First-principles data

Q: What does hybrid DFT (HSE06) give for the (0001) face of PdNi2Sn4 [R-3m, no. 166] (thickness t = 8.9 Å)?
A: The calculated bandgap energy is 0.00 eV.

Q: What does hybrid DFT (HSE06) give for MoCoNi2 [Cmcm, no. 63]?
A: The calculated bandgap energy is 0.00 eV.

Task: estimate the hybrid DFT (HSE06) result for the (001) surface of TiV3 [Cmcm] (4.2 Å film).
Answer: calculated bandgap energy 0.00 eV

Task: estimate the hybrid DFT (HSE06) result for the (100) face of TaMnPt2 [I4/mmm, no. 139] (thickness t = 3.9 Å).
Answer: calculated bandgap energy 0.00 eV